formula & case & theory & remark & result \\
\hline
H2O on unpassivated TiC(100) & undissociated, 0.82 molecules/nm² & r²SCAN+rVV10 & - & net atoms-in-molecules (Bader) charge on the adsorbate 0.00 e; Φ(with adsorbate) − Φ(without adsorbate) -0.26 eV \\
BF3 on a Si(100)-(2×1) slab whose dimer atoms each carry one H & undissociated, 0.85 molecules/nm² & r²SCAN+rVV10 & - & net atoms-in-molecules (Bader) charge on the adsorbate -0.05 e; vacuum level shift ΔE_vac due to adsorption 0.06 eV \\
SiH2(NHtBu)2 adsorbed on hydroxylated monoclinic HfO2(-111), with 2.3 terminal OH, 2.3 bridging OH and 2.3 H2O per nm² & undissociated, 0.76 molecules/nm² & r²SCAN+rVV10 & - & net atoms-in-molecules (Bader) charge on the adsorbate 0.09 e; vacuum level shift ΔE_vac due to adsorption -0.66 eV \\
EtNH2 adsorbed on bare CoSi2(111), ending in a Si-Co-Si trilayer & undissociated, 0.91 molecules/nm² & r²SCAN+rVV10 & - & net atoms-in-molecules (Bader) charge on the adsorbate 0.00 e; Φ(with adsorbate) − Φ(without adsorbate) -1.32 eV \\
Al(CH3)2Cl/ZrN(100) (clean surface) & undissociated, 0.73 molecules/nm² & r²SCAN+rVV10 & - & net atoms-in-molecules (Bader) charge on the adsorbate -0.05 e; Φ(with adsorbate) − Φ(without adsorbate) 0.32 eV \\
acetylacetone (enol) adsorbed on bare rutile SnO2(110) & coverage 0.78 per nm², intact & r²SCAN+rVV10 & at best metastable, as a reacted form is lower in r2SCAN+rVV10 & net atoms-in-molecules (Bader) charge on the adsorbate 0.10 e; vacuum level shift ΔE_vac due to adsorption -1.43 eV \\
Si2/Rh(111) & - & rev-vdW-DF2 & an adsorbate's atoms are at most weakly bonded to each other; some starts fell apart, so it may be short-lived & net QTAIM charge on the adsorbate 1.48 e; adsorption-induced work function change at a coverage of one adsorbate per 1.01 nm² -0.18 eV; upper end of the adsorbate's harmonic vibrational spectrum 322 cm-1 \\
Co(CO)3(NO) on unpassivated RuAl(110) & undissociated, 1.00 molecules/nm² & r²SCAN+rVV10 & at best metastable, as a reacted form is lower in r2SCAN+rVV10 & net atoms-in-molecules (Bader) charge on the adsorbate -2.39 e; Φ(with adsorbate) − Φ(without adsorbate) 0.69 eV \\
SiH3(NiPr2) adsorbed on the hydroxylated bixbyite Y2O3 (111) surface (3.1 bridging OH nm⁻²) & undissociated, 0.52 molecules/nm² & r²SCAN+rVV10 & - & net atoms-in-molecules (Bader) charge on the adsorbate 0.01 e; vacuum level shift ΔE_vac due to adsorption 0.34 eV \\
Ni(CH3N(CH2)CH2CH2N(CH3)CH3)Cl2(ads) on NiSi(111) terminated by a mixed Ni/Si layer & - & rev-vdW-DF2 & some starts fell apart, so it may be short-lived & net QTAIM charge on the adsorbate -1.59 e; adsorption-induced work function change at a coverage of one adsorbate per 1.54 nm² -0.80 eV; upper end of the adsorbate's harmonic vibrational spectrum 3073 cm-1 \\
WCl6(ads) on bare α-phase Al2O3(0001) & undissociated, 0.73 molecules/nm² & r²SCAN+rVV10 & at best metastable, as a reacted form is lower in r2SCAN+rVV10 & net atoms-in-molecules (Bader) charge on the adsorbate -0.13 e; vacuum level shift ΔE_vac due to adsorption -0.28 eV \\
H2 on C6H6-precovered Mo(110) (1.1 C6H6/nm²) & in-plane cell area 1.75 nm² & rev-vdW-DF2 & - & net QTAIM charge on the adsorbate -0.17 e; change in surface work function after adsorption -0.06 eV; upper end of the adsorbate's harmonic vibrational spectrum 2552 cm-1 \\
Ta(NMe2)5 adsorbed on α-quartz SiO2(0001) with 9.7 geminal silanols per nm² & undissociated, 0.70 molecules/nm² & r²SCAN+rVV10 & - & net atoms-in-molecules (Bader) charge on the adsorbate 0.03 e; vacuum level shift ΔE_vac due to adsorption -0.24 eV \\
W(CO)6 on OH-terminated 4H-SiC(0001), all top-layer Si dangling bonds capped by OH & undissociated, 1.02 molecules/nm² & r²SCAN+rVV10 & an idealized termination & net atoms-in-molecules (Bader) charge on the adsorbate 0.00 e; vacuum level shift ΔE_vac due to adsorption 0.00 eV \\
CHF3 adsorbate on a bare β-Ga2O3(010) slab & undissociated, 0.73 molecules/nm² & r²SCAN+rVV10 & the surface is metastable, as it has a lower form & net atoms-in-molecules (Bader) charge on the adsorbate 0.00 e; vacuum level shift ΔE_vac due to adsorption -0.29 eV \\
EtSH adsorbed on bare TiN(111), ending in Ti & undissociated, 1.08 molecules/nm² & r²SCAN+rVV10 & the slab's magnetism is unchecked; the slab's magnetism is probably much exaggerated; at best metastable, as a reacted form is lower in r2SCAN+rVV10 & net atoms-in-molecules (Bader) charge on the adsorbate -0.55 e; Φ(with adsorbate) − Φ(without adsorbate) -0.90 eV; absolute Hirshfeld spin moment of the adsorbate 0.03 μ_B \\
C2 on tetragonal MoSi2(112) with Si termination & - & rev-vdW-DF2 & - & net QTAIM charge on the adsorbate -2.35 e; adsorption-induced work function change at a coverage of one adsorbate per 1.24 nm² 0.05 eV; upper end of the adsorbate's harmonic vibrational spectrum 1274 cm-1 \\
CH3C(C)CHC adsorbed on Ru(0001) with an O precoverage of 11.8 nm⁻² & in-plane cell area 1.02 nm² & rev-vdW-DF2 & - & net QTAIM charge on the adsorbate -0.43 e; change in surface work function after adsorption -1.01 eV; upper end of the adsorbate's harmonic vibrational spectrum 3076 cm-1 \\
acetone adsorbed on bare Ir(111) & coverage 0.98 per nm², intact & r²SCAN+rVV10 & - & net atoms-in-molecules (Bader) charge on the adsorbate 0.06 e; Φ(with adsorbate) − Φ(without adsorbate) -1.60 eV \\
SiI2OH* on mixed Ru/Si-terminated RuSi(110) (CsCl structure) & - & rev-vdW-DF2 & - & net QTAIM charge on the adsorbate 0.10 e; adsorption-induced work function change at a coverage of one adsorbate per 0.97 nm² -0.30 eV; upper end of the adsorbate's harmonic vibrational spectrum 3678 cm-1 \\
SiCl2I/C49-TiSi2(021) (Si-terminated, a < c < b) & - & rev-vdW-DF2 & the surface itself rearranges; a bond is so stretched that an adsorbate may be little more than its pieces; some starts fell apart, so it may be short-lived & net QTAIM charge on the adsorbate -0.79 e; adsorption-induced work function change at a coverage of one adsorbate per 1.36 nm² 0.05 eV; upper end of the adsorbate's harmonic vibrational spectrum 484 cm-1 \\
SiH2CH2CHCH2 on Ni-terminated delta-Ni2Si(100) (axes b < a < c) & - & rev-vdW-DF2 & - & net QTAIM charge on the adsorbate 0.03 e; adsorption-induced work function change at a coverage of one adsorbate per 1.05 nm² -0.54 eV; upper end of the adsorbate's harmonic vibrational spectrum 3098 cm-1 \\
CHCC adsorbed on N-terminated ε-TaN(10-11) & - & rev-vdW-DF2 & - & net QTAIM charge on the adsorbate -1.39 e; adsorption-induced work function change at a coverage of one adsorbate per 1.12 nm² 0.16 eV; upper end of the adsorbate's harmonic vibrational spectrum 3102 cm-1 \\
CH3CHCH on the Si-terminated PtSi(011) surface (axes b < a < c) & - & rev-vdW-DF2 & - & net QTAIM charge on the adsorbate -0.64 e; adsorption-induced work function change at a coverage of one adsorbate per 1.58 nm² -0.36 eV; upper end of the adsorbate's harmonic vibrational spectrum 3028 cm-1 \\
SiH2Cl2 adsorbate on a bare β-Mo2N(001) slab & undissociated, 0.69 molecules/nm² & r²SCAN+rVV10 & the surface is metastable, as it has a lower form; at best metastable, as a reacted form is lower in r2SCAN+rVV10 & net atoms-in-molecules (Bader) charge on the adsorbate 0.08 e; Φ(with adsorbate) − Φ(without adsorbate) -0.04 eV \\
adsorption system of GeH4 on hydroxylated ZrO2(-111) (monoclinic phase), 4.5 bridging OH nm^-2 & undissociated, 0.75 molecules/nm² & r²SCAN+rVV10 & - & net atoms-in-molecules (Bader) charge on the adsorbate 0.02 e; vacuum level shift ΔE_vac due to adsorption -0.13 eV \\
PH3 adsorbed on hydroxylated wurtzite ZnO(0001) with 5.6 bridging OH per nm² & undissociated, 0.92 molecules/nm² & r²SCAN+rVV10 & the slab has an unscreened polarization field; a bond of the surface opens & net atoms-in-molecules (Bader) charge on the adsorbate 0.10 e; vacuum level shift ΔE_vac due to adsorption -0.11 eV \\
Co(CO)* on Co/Si-terminated CoSi(100) precovered with 8.5 SiCl/nm² & in-plane cell area 1.17 nm² & rev-vdW-DF2 & the layer rearranges into a higher form than its reference, and a lower one may exist; the search may have missed a lower arrangement of the layer & net QTAIM charge on the adsorbate -0.61 e; change in surface work function after adsorption -0.12 eV; upper end of the adsorbate's harmonic vibrational spectrum 1980 cm-1 \\
SiBr2Cl on tetragonal WSi2(112) with Si termination & - & rev-vdW-DF2 & - & net QTAIM charge on the adsorbate -0.29 e; adsorption-induced work function change at a coverage of one adsorbate per 1.24 nm² 0.36 eV; upper end of the adsorbate's harmonic vibrational spectrum 523 cm-1 \\
CH3C(CH3)NC(CH3)N adsorbed on Cu(111) & - & rev-vdW-DF2 & - & net QTAIM charge on the adsorbate -0.44 e; adsorption-induced work function change at a coverage of one adsorbate per 0.9 nm² -1.24 eV; upper end of the adsorbate's harmonic vibrational spectrum 3052 cm-1 \\
Al(CH3)3 on a clean In0.5Ga0.5As(110) slab & undissociated, 0.69 molecules/nm² & r²SCAN+rVV10 & the alloy is an ordered stand-in & net atoms-in-molecules (Bader) charge on the adsorbate 0.21 e; vacuum level shift ΔE_vac due to adsorption -0.22 eV \\
SiOC(CH3)(CHC(CH3)(O))(ads) on IrSi(011) with Si surface termination (axis convention b < a < c) & - & rev-vdW-DF2 & - & net QTAIM charge on the adsorbate -0.37 e; adsorption-induced work function change at a coverage of one adsorbate per 1.57 nm² -0.23 eV; upper end of the adsorbate's harmonic vibrational spectrum 3059 cm-1 \\